SiHBr2 on the (110) surface of tungsten by rev-vdW-DF2 (remark: some starts fell apart, so it may be short-lived) → shortest bond from adsorbate Si to surface W 2.45 Å, shortest bond from adsorbate H to surface W 1.86 Å, shortest bond from adsorbate Br to surface W 2.69 Å, longest Br-Si bond length within the adsorbate 2.47 Å, Si-H bond length within the adsorbate 1.68 Å